Simulation summary

MFM capacitor at 0 V (ferroelectric: Pca21 Hf<sub>0.5</sub>Zr<sub>0.5</sub>O<sub>2</sub> (111), both electrodes: Pt (111)), 6 cation planes thick, ordered alloy, fcc Pt strained to fit the film, abrupt single-domain model, polarization counted from cubic fluorite, with 1/2 O removed and 1/2 N added for each outermost cation at its top interface
functional: r2SCAN+rVV10
remark: not checked against measurements; an electrode reconstructed
difference between the polarities in the two interfaces' mean electron barrier (polarized up minus down): 0.09 eV
voltage on the top electrode that makes both polarities equally stable (to first order): -0.12 V

shorted capacitor of polar (Pca21) Hf0.5Zr0.5O2 (001) on Ti-ended TiN(111) and under Ir(111), 8 cation planes thick, ordered alloy, rock-salt TiN and fcc Ir strained to fit the film, abrupt single-domain model, polarization counted from cubic fluorite
functional: PBEsol on r2SCAN+rVV10 geometries
remark: not checked against measurements; the top electrode is strained by up to 6.9%
difference between the polarities in the two interfaces' mean electron barrier (polarized up minus down): 0.69 eV
energy difference between the polarities (polarized up minus down): -1.84 J/m²

a shorted capacitor of polar (Pca21) ZrO2 (001) between Mo(110) electrodes, 8 cation planes thick, bcc Mo strained to fit the film, abrupt single-domain model, polarization counted from cubic fluorite, with 1 O added for each outermost cation at its top interface
functional: r2SCAN+rVV10
remark: not checked against measurements
difference between the polarities in the two interfaces' mean electron barrier (polarized up minus down): -0.14 eV
voltage on the top electrode that makes both polarities equally stable (to first order): 0.33 V

a shorted capacitor of polar (Pca21) ZrO2 (111) between Ru(0001) electrodes, 6 cation planes thick, hcp Ru strained to fit the film, abrupt single-domain model, polarization counted from cubic fluorite, with 1/2 O added for each outermost cation at its top interface
functional: TASK on r2SCAN+rVV10 geometries
remark: not checked against measurements
difference between the polarities in the two interfaces' mean electron barrier (polarized up minus down): -0.06 eV

a shorted capacitor of wurtzite Al0.67Sc0.33N (0001) between Ti-ended TiN(111) electrodes, 8 cation planes thick, ordered alloy with zigzag chains of the rarer cation, rock-salt TiN strained to fit the film, single domain, with 1/3 F added for each outermost cation at its top interface
functional: TASK on r2SCAN+rVV10 geometries
remark: not checked against measurements; the electrode is strained by up to 5.6%; an interface reacted; a band edge is near the Fermi level in r2SCAN+rVV10, so carriers may spill into the film
difference between the polarities in the two interfaces' mean electron barrier (polarized up minus down): -0.15 eV

MFM capacitor at 0 V (ferroelectric: Pca21 Hf<sub>0.5</sub>Zr<sub>0.5</sub>O<sub>2</sub> (111), both electrodes: Rh (111)), 6 cation planes thick, ordered alloy, fcc Rh strained to fit the film, abrupt single-domain model, polarization counted from cubic fluorite, with 1/2 H added for each outermost cation at its top interface
functional: RPBE on r2SCAN+rVV10 geometries
remark: not checked against measurements
difference between the polarities in the two interfaces' mean electron barrier (polarized up minus down): -0.06 eV
energy difference between the polarities (polarized up minus down): -0.07 J/m²

short-circuited W(110)/Pca2_1-HfO<sub>2</sub>(001)/W(110) heterostructure, 8 cation planes thick, bcc W strained to fit the film, abrupt single-domain model, polarization counted from cubic fluorite, with 1/2 N added for each outermost cation at its top interface
functional: TASK on r2SCAN+rVV10 geometries
remark: not checked against measurements
difference between the polarities in the two interfaces' mean electron barrier (polarized up minus down): -0.32 eV

short-circuited Ru(0001)/Pca2_1-Hf<sub>0.5</sub>Zr<sub>0.5</sub>O<sub>2</sub>(111)/Ru(0001) heterostructure, 6 cation planes thick, ordered alloy, hcp Ru strained to fit the film, abrupt single-domain model, polarization counted from cubic fluorite, with Zn in place of all the outermost cations and 1 O removed for each outermost cation at its top interface
functional: LDA on r2SCAN+rVV10 geometries
remark: not checked against measurements
difference between the polarities in the two interfaces' mean electron barrier (polarized up minus down): -0.20 eV
energy difference between the polarities (polarized up minus down): -0.39 J/m²

a shorted capacitor of polar (Pca21) HfO2 (111) between Ru(0001) electrodes, 6 cation planes thick, hcp Ru strained to fit the film, abrupt single-domain model, polarization counted from cubic fluorite, with 1/2 O added for each outermost cation at its top interface
functional: TASK on r2SCAN+rVV10 geometries
remark: not checked against measurements
difference between the polarities in the two interfaces' mean electron barrier (polarized up minus down): -0.01 eV

ferroelectric Pca2_1 Hf<sub>0.5</sub>Zr<sub>0.5</sub>O<sub>2</sub>(001) film sandwiched between Ti-terminated TiN(111) electrodes under short-circuit conditions, 8 cation planes thick, ordered alloy, rock-salt TiN strained to fit the film, abrupt single-domain model, polarization counted from cubic fluorite, with 1/2 O added for each outermost cation at its top interface
functional: PBEsol on r2SCAN+rVV10 geometries
remark: not checked against measurements; electrons in the film probably pin an interface's barrier
difference between the polarities in the two interfaces' mean electron barrier (polarized up minus down): 0.08 eV

short-circuited Mo(110)/Pca2_1-Hf<sub>0.5</sub>Zr<sub>0.5</sub>O<sub>2</sub>(001)/Mo(110) heterostructure, 8 cation planes thick, ordered alloy, bcc Mo strained to fit the film, abrupt single-domain model, polarization counted from cubic fluorite, with Hf in place of all the outermost cations at its top interface
functional: PBEsol on r2SCAN+rVV10 geometries
remark: not checked against measurements
difference between the polarities in the two interfaces' mean electron barrier (polarized up minus down): -0.04 eV
energy difference between the polarities (polarized up minus down): 0.00 J/m²

short-circuited Pt(111)/wurtzite Al<sub>0.67</sub>Sc<sub>0.33</sub>N(0001)/Pt(111) capacitor, 8 cation planes thick, ordered alloy with zigzag chains of the rarer cation, fcc Pt strained to fit the film, abrupt single-domain model, with Nb in place of the metal of the electrode's first plane at its top interface
functional: TASK on r2SCAN+rVV10 geometries
remark: not checked against measurements; an electrode reconstructed
difference between the polarities in the two interfaces' mean electron barrier (polarized up minus down): 0.24 eV

short-circuited W(110)/wurtzite Al<sub>0.67</sub>Sc<sub>0.33</sub>N(0001)/W(110) capacitor, 8 cation planes thick, ordered alloy with zigzag chains of the rarer cation, bcc W strained to fit the film, abrupt single-domain model, with 1/3 N removed for each outermost cation at its top interface
functional: TASK on r2SCAN+rVV10 geometries
remark: not checked against measurements
difference between the polarities in the two interfaces' mean electron barrier (polarized up minus down): -0.17 eV

short-circuited W(110)/Pca2_1-ZrO<sub>2</sub>(001)/W(110) heterostructure, 8 cation planes thick, bcc W strained to fit the film, abrupt single-domain model, polarization counted from cubic fluorite, with 1/2 N added for each outermost cation at its top interface
functional: LDA on r2SCAN+rVV10 geometries
remark: not checked against measurements
difference between the polarities in the two interfaces' mean electron barrier (polarized up minus down): -0.16 eV
energy difference between the polarities (polarized up minus down): 0.01 J/m²

short-circuited Mo(110)/wurtzite Al<sub>0.67</sub>Sc<sub>0.33</sub>N(0001)/Mo(110) capacitor, 8 cation planes thick, ordered alloy with zigzag chains of the rarer cation, bcc Mo strained to fit the film, abrupt single-domain model, with 1/3 N removed for each outermost cation at its top interface
functional: TASK on r2SCAN+rVV10 geometries
remark: not checked against measurements
difference between the polarities in the two interfaces' mean electron barrier (polarized up minus down): -0.09 eV